{"compound": "Ba₂F₁₈Mg₇", "space_group": "P1̄, no. 2", "method": "r²SCAN", "density-of-states mass of conduction electrons [m_e]": 0.51, "effective conduction band density of states (300 K) [cm⁻³]": 9.2e+18, "E_CB2 − E_CB1 [eV]": 1.48, "effective hole mass [m_e]": 30, "hole DOS mass m_dh [m_e]": 25, "300 K effective density of valence-band states N_V [cm⁻³]": 3.1e+21}
{"compound": "CsK4CuSb2", "space_group": "R-3m", "method": "r2SCAN+rVV10", "density-of-states mass of conduction electrons [m_e]": 0.23, "effective conduction band density of states (300 K) [cm⁻³]": 2.8e+18, "E_CB2 − E_CB1 [eV]": 0.89, "effective hole mass [m_e]": 1.2, "hole DOS mass m_dh [m_e]": 3.1, "300 K effective density of valence-band states N_V [cm⁻³]": 1.4e+20}
{"compound": "AsCaLi", "space_group": "Pnma, no. 62", "method": "r²SCAN", "density-of-states mass of conduction electrons [m_e]": 1.4, "effective conduction band density of states (300 K) [cm⁻³]": 4.2e+19, "E_CB2 − E_CB1 [eV]": 0.00, "effective hole mass [m_e]": 0.44, "hole DOS mass m_dh [m_e]": 0.51, "300 K effective density of valence-band states N_V [cm⁻³]": 9.2e+18}
{"compound": "GdNpO₆Ra₂", "space_group": "Fm3̄m, no. 225", "method": "r²SCAN", "density-of-states mass of conduction electrons [m_e]": 24, "effective conduction band density of states (300 K) [cm⁻³]": 2.9e+21, "CB1–CB2 separation within the CBM spin channel [eV]": 0.00, "effective hole mass [m_e]": 6.5, "hole DOS mass m_dh [m_e]": 5.8, "300 K effective density of valence-band states N_V [cm⁻³]": 3.5e+20}
{"compound": "CdC₂O₂N₂H₆I₂", "space_group": "P1̄, no. 2", "method": "r2SCAN+rVV10", "density-of-states mass of conduction electrons [m_e]": 2.8, "effective conduction band density of states (300 K) [cm⁻³]": 1.2e+20, "E_CB2 − E_CB1 [eV]": 0.48, "effective hole mass [m_e]": 0.92, "hole DOS mass m_dh [m_e]": 5.5, "300 K effective density of valence-band states N_V [cm⁻³]": 3.2e+20}
{"compound": "Cl₉Mg₂PbRb₃", "space_group": "P3̄m1, no. 164", "method": "r2SCAN+rVV10", "density-of-states mass of conduction electrons [m_e]": 0.46, "effective conduction band density of states (300 K) [cm⁻³]": 7.9e+18, "E_CB2 − E_CB1 [eV]": 0.31, "effective hole mass [m_e]": 2.6, "hole DOS mass m_dh [m_e]": 5.8, "300 K effective density of valence-band states N_V [cm⁻³]": 3.5e+20}
{"compound": "O₅Sc₂SeSr₃", "space_group": "P4/mmm, no. 123", "method": "r²SCAN", "density-of-states mass of conduction electrons [m_e]": 0.90, "effective conduction band density of states (300 K) [cm⁻³]": 2.2e+19, "E_CB2 − E_CB1 [eV]": 0.00, "effective hole mass [m_e]": 1.1, "hole DOS mass m_dh [m_e]": 9.2, "300 K effective density of valence-band states N_V [cm⁻³]": 7e+20}
{"compound": "MnO₆PdPt", "space_group": "P3̄1c, no. 163", "method": "r²SCAN", "density-of-states mass of conduction electrons [m_e]": 1.1, "effective conduction band density of states (300 K) [cm⁻³]": 3e+19, "CB1–CB2 separation within the CBM spin channel [eV]": 0.23, "effective hole mass [m_e]": 3.8, "hole DOS mass m_dh [m_e]": 4.2, "300 K effective density of valence-band states N_V [cm⁻³]": 2.2e+20}
{"compound": "Cs₃F₇Mn", "space_group": "P4/mbm, no. 127", "method": "r2SCAN+U", "density-of-states mass of conduction electrons [m_e]": 18, "effective conduction band density of states (300 K) [cm⁻³]": 2e+21, "CB1–CB2 separation within the CBM spin channel [eV]": 0.00, "E_CBM(opposite spin) − E_CBM [eV]": 0.63, "effective hole mass [m_e]": 3.1, "hole DOS mass m_dh [m_e]": 16}
{"compound": "C₄H₁₄F₅N₂Sc", "space_group": "Ibam, no. 72", "method": "r2SCAN+rVV10", "density-of-states mass of conduction electrons [m_e]": 15, "effective conduction band density of states (300 K) [cm⁻³]": 1.4e+21, "E_CB2 − E_CB1 [eV]": 0.00, "effective hole mass [m_e]": 5.8, "hole DOS mass m_dh [m_e]": 9.0, "300 K effective density of valence-band states N_V [cm⁻³]": 6.8e+20}
{"compound": "Mn3O4F2", "space_group": "C2/m", "method": "r2SCAN+U", "density-of-states mass of conduction electrons [m_e]": 1.5, "effective conduction band density of states (300 K) [cm⁻³]": 4.5e+19, "CB1–CB2 separation within the CBM spin channel [eV]": 0.48, "E_CBM(opposite spin) − E_CBM [eV]": 1.45, "effective hole mass [m_e]": 3.5, "hole DOS mass m_dh [m_e]": 5.1}
{"compound": "Rb3Np3ZrSe8", "space_group": "R-3m", "method": "r2SCAN+rVV10", "density-of-states mass of conduction electrons [m_e]": 0.36, "effective conduction band density of states (300 K) [cm⁻³]": 5.4e+18, "CB1–CB2 separation within the CBM spin channel [eV]": 0.20, "E_CBM(opposite spin) − E_CBM [eV]": 0.31, "effective hole mass [m_e]": 1.2, "hole DOS mass m_dh [m_e]": 1.9}